Within PET-MAD-S 1.6 (machine-learned potential), K5HF4 in R-3m is found to have a formation enthalpy of -2.4 eV atom⁻¹. Within MS2, SnCdTi6 in Pmm2 (remark: doubtful: it includes the strain energy of another functional's geometry) is found to have a formation enthalpy of -0.2 eV atom⁻¹. Within DFT-HSE06, ZnHgBeS3 in Imm2 (remark: doubtful: it includes the strain energy of another functional's geometry) is found to have a formation enthalpy of -0.7 eV atom⁻¹. Within DFT-r2SCAN, Ta2ScLuO8 in P2 is found to have a formation enthalpy of -3.5 eV atom⁻¹.